Computed values

* Cu3Al (space group Pm-3n, no. 223): r²SCAN density of states within about 0.2 eV of the Fermi energy 0.259 states/eV per atom
* Al3PSb2 (space group I-4m2), +2.25% shear strain between [001] and [100]: revPBE+D3(BJ) direction-averaged hole mass mh (harmonic mean) 0.219 m0
* ZnTe (space group F-43m), +2% uniaxial strain along [111]: GGA-PBEsol a 6.091 Å, theoretical density 5.675 g/cm3, nearest-neighbor distance averaged over all atoms 2.633 Å, shortest center-to-vertex distance in the Te coordination polyhedron 2.633 Å, distance from tellurium to the furthest atom in its first coordination sphere 2.652 Å, mean ε_trans -0.361 %; vs measured: unstrained ZnTe (F-43m): density = 5.51 g/cm³ (300 K); unstrained ZnTe (zincblende, F-43m): a = 6.101 Å (298 K)
* 3C-SiC (space group F-43m), +1.6% uniaxial strain along [110]: GFN1-xTB (tight binding) calculated minimum direct band gap 3.737 eV; vs measured: unstrained SiC (3C, F-43m): smallest direct gap = 5.8 eV (X5v-X1c critical point transition, assigned with band calculation, reflectivity)
* rock-salt LiCl (space group Fm-3m), at 6 GPa: GGA-PBEsol CBM effective mass 0.41 m0
* B2 nickel monoaluminide: PET-OMAD-S (machine-learned potential) (remark: without LO-TO splitting) highest phonon wavenumber at q = 0 (without LO–TO splitting) 297 cm⁻¹
* hexagonal lanthanum oxysulfide: LDA direction-averaged hole mass mh (harmonic mean) 1.350 m0
* lanthanum sulfide (space group P-3m1, no. 164): GGA-PBEsol B0 62 GPa